Computed values

With PBEsol ΔSCF on r2SCAN+rVV10 geometries, we obtain for a surface Ru atom (bonded to 9 Ru, and to Cl of the adsorbate; level with the adsorbate-free surface's top heavy atom) beside intact adsorbed HCl on clean Ru(0001) (areal coverage of 0.99 per square nanometer) (remark: at best metastable, as a reacted form is lower) a Ru 3d5/2 binding energy (referenced to the Fermi level, calibrated to one measured line) of 279.76 eV and a Ru 3d5/2 CLS relative to the substrate component of -0.24 eV. With PBEsol ΔSCF on r2SCAN+rVV10 geometries, we obtain for a surface Ru atom (bonded to 6 Al and 4 Ru, and to Cl of the adsorbate; 0.1 Å above the adsorbate-free surface's top heavy atom) beside intact adsorbed SiMe3Cl on pristine RuAl (110) facet (areal coverage of 1.00 per square nanometer) (remark: its lab check passed, but had no case like this; its calibration, in a metal, may not carry over; at best metastable, as a reacted form is lower) a Ru 3d5/2 binding energy (referenced to the Fermi level, calibrated to one measured line) of 278.74 eV. With PBEsol ΔSCF on r2SCAN+rVV10 geometries, we obtain for a Ru atom (in a molecule with no bond to the surface; bonded to 10 C) of intact adsorbed (benzene)(1,3-cyclohexadiene)ruthenium on hydroxylated α-cristobalite SiO$_2$(101) (single silanols, 4.9 OH/nm²) (areal coverage of 0.61 per square nanometer) (remark: its lab check passed, but had no case like this; its calibration, in a metal, may not carry over; less sure for a transition metal in a compound) a BE(Ru 3d5/2) relative to E$_{vac}$ of the surface prior to adsorption (single-line experimental calibration) of 285.48 eV. With RPBE ΔSCF on r2SCAN+rVV10 geometries, we obtain for a Ru atom (in C10H8Ru; bonded to 10 C, and to 2 Ir of the surface) of reacted RuCp2 (split into C10H8Ru (on Ir) and 2 × H (on Ir)) on bare Ir(111) (coverage 0.98 per nm²) (remark: its lab check passed, but had no case like this; its calibration, in a metal, may not carry over; other products may be lower; less sure for a transition metal in a compound) a Ru 3d5/2 binding energy (referenced to the Fermi level, calibrated to one measured line) of 280.68 eV. With r2SCAN ΔSCF on r2SCAN+rVV10 geometries, we obtain for a Ru atom (in C8H10O2Ru; bonded to 6 C, and to Ti of the surface) of the adsorbed product of the step Ru(dmbd)(CO)3 → Ru(dmbd)(CO)2* + CO* (dmbd = 2,3-dimethylbutadiene) on pristine TiN (100) facet (areal coverage of 0.86 per square nanometer) (remark: its lab check passed, but had no case like this; its calibration, in a metal, may not carry over; the product may have lower forms; less sure for a transition metal in a compound) a Ru 3d5/2 binding energy (referenced to the Fermi level, calibrated to one measured line) of 280.58 eV. Calculations on a Ru atom (bonded to 7 C, and to Mo of the surface) of intact adsorbed tricarbonyl(2,3-dimethylbutadiene)ruthenium on clean Mo(110) (areal coverage of 0.89 per square nanometer) with RPBE ΔSCF on r2SCAN+rVV10 geometries (remark: its lab check passed, but had no case like this; its calibration, in a metal, may not carry over; at best metastable, as a reacted form is lower; less sure for a transition metal in a compound) yield a Ru 3d5/2 binding energy (referenced to the Fermi level, calibrated to one measured line) of 280.65 eV.